Computed values

alpha-Al2O3 (R-3c) was studied in DFT-PBEsol, where its elastic constant C44 equals 141.4 GPa, its Poisson's ratio (Hill average) equals 0.239, its longitudinal speed of sound in a polycrystal equals 10.62 km/s, its transverse speed of sound in a polycrystal equals 6.224 km/s and its elastic Debye temperature equals 1004 K. Experimentally, it has a C44 of 147.39 GPa (trigonal, single crystal, 300 K), a Poisson's ratio of 0.27 (α, ceramic, ~99% pure), a longitudinal speed of sound of 11000 m/s (sapphire, single crystal), a transverse speed of sound of 6229 m/s, or 6.229 km/s (ceramic, spark plasma sintered, about 99% dense, pulse-echo ultrasound) and a Debye temperature of 1025.7 K (α-Al2O3 (trigonal), single crystal, 300 K, from elastic constants, from Hill average moduli, resonance). Within PET-MAD-S 1.6 (machine-learned potential), ordered Sc0.5In0.5N (I41/amd) is found to have an elastic constant C44 of 143.2 GPa. Within PET-OMat-S (machine-learned potential), Co3NiAg4Cu8 (P3m1) is found to have an elastic constant C44 of 37.78 GPa, a highest zone-centre vibration of the computed cell of 272.2 cm⁻¹, an energy of mixing from CoAgCu2 and NiAgCu2 in the P3m1 structure of 5.209 meV/atom, a Poisson's ratio (Hill average) of 0.344, a longitudinal speed of sound in a polycrystal of 4.577 km/s and a transverse speed of sound in a polycrystal of 2.234 km/s. the Ni-Mn-Fe compound Ni2MnFe (P4/mmm) was studied in MEAM (force field) (remark: doubtful: it relaxed to a cell whose proportions differ from the given one's by over 8%), where its elastic constant C44 equals 73.41 GPa, its Poisson's ratio (Hill average) equals 0.327, its longitudinal speed of sound in a polycrystal equals 5.622 km/s, its transverse speed of sound in a polycrystal equals 2.853 km/s and its elastic Debye temperature equals 420.6 K. Cd2InGa3O8 (R-3m) was studied in SevenNet-l3i5 (machine-learned potential), where its elastic constant C44 equals 43.80 GPa, its highest zone-centre vibration of the computed cell equals 631.0 cm⁻¹, its Poisson's ratio (Hill average) equals 0.349, its longitudinal speed of sound in a polycrystal equals 5.812 km/s, its transverse speed of sound in a polycrystal equals 2.799 km/s and its elastic Debye temperature equals 403.2 K. AlIn2GaO6 (R3) was studied in SevenNet-l3i5 (machine-learned potential), where its elastic constant C44 equals 70.08 GPa, its highest zone-centre vibration of the computed cell equals 637.8 cm⁻¹, its energy of mixing from In3GaO6 and Al3GaO6 in the R3 structure equals 49.20 meV/atom, its Poisson's ratio (Hill average) equals 0.315, its longitudinal speed of sound in a polycrystal equals 6.752 km/s and its transverse speed of sound in a polycrystal equals 3.510 km/s. Within DFT-PBEsol, MgSnN2 (P3m1) (remark: doubtful) is found to have an elastic constant C44 of 48.24 GPa, a Poisson's ratio (Hill average) of 0.300, a longitudinal speed of sound in a polycrystal of 6.258 km/s, a transverse speed of sound in a polycrystal of 3.345 km/s and an elastic Debye temperature of 461.1 K. Within MACE-MPA-0 (machine-learned potential), ordered Mg0.2Zn0.8O (I-4) is found to have an elastic constant C44 of 66.09 GPa.